First-principles data

crystal & symmetry & case & theory & remark & result \\
\hline
trigonal Ba$_3$FeBi$_2$O$_9$ & P$\bar{3}$m1 & - & DFT-r2SCAN & - & lattice parameter along the a axis 5.943 Å; unit-cell edge length c 7.306 Å \\
tetragonal Fe$_3$Co$_3$Ni & I4mm & - & EAM (force field) & - & volume 11.3 Å³/atom \\
Mg2Cd2Zn3O7 & R3m & neutral Cd vacancy (site 2 of 2), 42-atom cell, from the pure elements & DFT-PBEsol & - & formation energy E$_f$ 4.55 eV \\
rhombohedral V$_4$W & R$\bar{3}$m & - & r2SCAN+SOC & - & volume 13.8 Å³/atom \\
hexagonal TaFeGe(10$\bar{1}$0) surface & P$\bar{6}$2m & 10.7 Å film & DFT-r2SCAN & - & N(E) within ~0.2 eV of E$_F$ 0.603 states/eV per atom; spin polarization near the Fermi level -2.58 %; highest spin magnetic moment among all atomic sites 2.887 Bohr magnetons \\
tetragonal FeIn$_2$Se$_4$(101) surface & I$\bar{4}$2m & 15.4 Å film & DFT-r2SCAN & - & ionisation energy 5.21 eV \\
monoclinic Ag$_2$H$_2$OFI & P2$_1$ & substitutional sulfur on the fluorine site, 1 in 4 & BLYP+D3(BJ) & - & net magnetic moment of the simulation cell (spin only) 1 Bohr magnetons; highest spin magnetic moment among all atomic sites 0.447 Bohr magnetons \\
rhombohedral Sc$_2$Zr$_3$Zn$_2$(11$\bar{2}$0) surface & R3m & 11.9 Å film & DFT-HSE06 & doubtful: it includes the strain energy of another functional's geometry & specific surface energy 1.58 J/m² \\
rhombohedral LaYSeS & R3m & neutral missing sulfur atom, 28-atom cell & DFT-r2SCAN & - & avg. 1NN radial relaxation around the defect (+ outward, − inward) 0.045 Å; displacement d$_{max}$ of the most displaced host atom 0.055 Å \\
W3ReSSe7 & P1 & Sc substituting for W (next to 2 S and 4 Se), 1 in 6 & rVV10 & - & N(E) within ~0.4 eV of E$_F$ 0.442 states/eV per atom \\
hexagonal CaCu$_2$Si(10$\bar{1}$0) surface & P6$_3$/mmc & 10.5 Å film & DFT-PBEsol & - & specific surface energy 1.54 J/m² \\
Ge & P-3m1 & Rh substituting for Ge, 1 in 36 & DFT-r2SCAN & doubtful & net magnetic moment of the simulation cell (spin only) 0.250 Bohr magnetons; highest spin magnetic moment among all atomic sites 0.064 Bohr magnetons \\
orthorhombic PdF$_4$ & Cmce & - & r2SCAN+D3(BJ)-ATM & - & ΔE$_f$ -1.28 eV/atom \\
orthorhombic BaCu$_2$O$_3$ & Cmmm & - & HISS & - & N(E) within ~0.4 eV of E$_F$ 0.231 states/eV per atom \\
monoclinic NaO$_4$I(001) surface & C2/c & 11.7 Å film & PBEsol+D3(BJ) & - & calculated lowest direct bandgap 2.415 eV \\
trigonal ordered Pb$_2$SnS$_{1.5}$Te$_{1.5}$ & P3m1 & - & DFT-r2SCAN & - & lattice parameter along the a axis 4.390 Å; unit-cell edge length c 21.42 Å \\